Calculated properties

We ran r2SCAN+rVV10 on cubic MgAg(100) on top of face-centered cubic Pd(111) and found that its ideal work of separation is 3.34 J/m², its smallest cross-interface atomic separation is 2.50 Å and its ΔΦ (MgAg relative to Pd) is -1.83 eV.
We ran r2SCAN+rVV10 on orthorhombic Bi₂MoO₆(100) on top of tetragonal InGaP₂(112) [zincblende (110)] and found that its ideal work of separation is 0.87 J/m², its smallest cross-interface atomic separation is 1.93 Å and its interface dipole barrier is -0.21 eV.
We ran r2SCAN+rVV10 on Au(111) on a B-type pentoxide-type Nb₂O₅(100) substrate (remark: this method failed a lab check: a work of adhesion's change between two substrates) and found that its ideal work of separation is 0.59 J/m², its work of adhesion (lesser of the work of separation and twice the metal surface energy) is 0.59 J/m² and its Young–Dupré contact angle is 121 degrees.
We ran r2SCAN+rVV10 on Fm-3m VN(100) on P63/mmc CuScO2(10-10) (remark: this method failed a lab check: work of separation) and found that its ideal work of separation is 0.91 J/m².
We ran r2SCAN+rVV10 on In(101) on a C49-type ZrSi₂(111) substrate and found that its ideal work of separation is 1.16 J/m², its work of adhesion (lesser of the work of separation and twice the metal surface energy) is 1.03 J/m², its Young–Dupré contact angle is 0 degrees and its separation between the metal and substrate slabs is 1.87 Å.
We ran r2SCAN+rVV10 on Imm2 SrSi6N8(010) on Cmc21 Zn2PN3(100) and found that its ideal work of separation is 1.21 J/m², its smallest cross-interface atomic separation is 1.85 Å and its interface dipole barrier is 0.66 eV.
When chalcopyrite CaGeN₂(001) on top of monoclinic As₂Te₃(001) is calculated with r2SCAN+rVV10, the ideal work of separation is 1.06 J/m², the smallest cross-interface atomic separation is 1.80 Å and the interface dipole barrier is 0.13 eV.
We ran r2SCAN+rVV10 on La(111) on a TiSi₂(111) (C49 type) substrate (remark: this method failed its lab check) and found that its ideal work of separation is 2.82 J/m², its work of adhesion (lesser of the work of separation and twice the metal surface energy) is 1.70 J/m² and its Young–Dupré contact angle is 0 degrees.
We ran r2SCAN+rVV10 on hexagonal PdTe(0001) on top of cubic Mg₂Sn(111) (remark: this method failed a lab check: work of separation) and found that its ideal work of separation is 1.87 J/m².
When monoclinic Pd₅B₂(100) on top of monoclinic ZrSe₃(001) is calculated with r2SCAN+rVV10 (remark: this method failed a lab check: work of separation), the ideal work of separation is 1.36 J/m².
When I4/mcm CuAl2(101) on P63/mmc Ti2AlN(0001) is calculated with r2SCAN+rVV10, the ideal work of separation is 3.84 J/m², the smallest cross-interface atomic separation is 2.55 Å and the ΔΦ (CuAl₂ relative to Ti₂AlN) is -0.21 eV.
When Fm-3m ScN(100) on F-43m ZnTe(100) is calculated with r2SCAN+rVV10, the ideal work of separation is 0.90 J/m², the smallest cross-interface atomic separation is 2.00 Å and the interface dipole barrier is -1.45 eV.
We ran r2SCAN+rVV10 on wolframite-type ZnWO₄(010) on top of 4H-CdBr₂(0001) [4H polytype] and found that its ideal work of separation is 0.27 J/m², its smallest cross-interface atomic separation is 3.16 Å and its interface dipole barrier is 0.10 eV.
We ran r2SCAN+rVV10 on orthorhombic VB(010) on top of orthorhombic AgCu₂PS₄(010) (remark: this method failed a lab check: work of separation) and found that its ideal work of separation is 2.88 J/m².
We ran r2SCAN+rVV10 on fcc Co(110) on top of orthorhombic LaYO₃(001) (remark: this method failed a lab check: work of separation) and found that its ideal work of separation is 2.25 J/m².
When W(110) on a rhombohedral perovskite-type LaAlO₃(112̄0) substrate is calculated with r2SCAN+rVV10 (remark: this method failed a lab check: a work of adhesion's change between two substrates), the ideal work of separation is 1.76 J/m², the work of adhesion (lesser of the work of separation and twice the metal surface energy) is 1.76 J/m² and the Young–Dupré contact angle is 123 degrees.
We ran r2SCAN+rVV10 on body-centered cubic Nb(110) on top of cubic ScPd₃(110) and found that its ideal work of separation is 4.07 J/m², its smallest cross-interface atomic separation is 2.51 Å and its ΔΦ (Nb relative to ScPd₃) is 0.25 eV.
We ran r2SCAN+rVV10 on Pn-3m SiC2N4(110) on Pnma BaCu2S2(100) and found that its ideal work of separation is 0.37 J/m², its smallest cross-interface atomic separation is 2.07 Å and its interface dipole barrier is 1.32 eV.
When tetragonal YSi₂(001) on top of CuAu-I-type MnPt(001) is calculated with r2SCAN+rVV10, the ideal work of separation is 4.80 J/m², the smallest cross-interface atomic separation is 2.39 Å and the ΔΦ (YSi₂ relative to MnPt) is -0.65 eV.
When tetragonal Tb₂O₂Te(103) on top of B3 BeTe(110) is calculated with r2SCAN+rVV10, the ideal work of separation is 0.67 J/m², the smallest cross-interface atomic separation is 1.55 Å and the interface dipole barrier is -1.11 eV.
When monoclinic MoO₂(101̄) on top of orthorhombic ZrSi(001) is calculated with r2SCAN+rVV10, the ideal work of separation is 2.53 J/m², the smallest cross-interface atomic separation is 1.96 Å and the ΔΦ (MoO₂ relative to ZrSi) is 1.18 eV.
When Fd-3m YIr2(111) on P63/mmc Cd(0001) is calculated with r2SCAN+rVV10, the ideal work of separation is 2.67 J/m², the smallest cross-interface atomic separation is 2.73 Å and the ΔΦ (YIr₂ relative to Cd) is -0.18 eV.
When monoclinic TaAs₂(201̄) on top of anti-Ruddlesden-Popper Na₄OI₂(001) is calculated with r2SCAN+rVV10 (remark: this method failed a lab check: work of separation), the ideal work of separation is 0.27 J/m².
When Fm-3m TaN(100) on I41/a BaAu2O4(101) is calculated with r2SCAN+rVV10 (remark: this method failed a lab check: work of separation), the ideal work of separation is 3.06 J/m².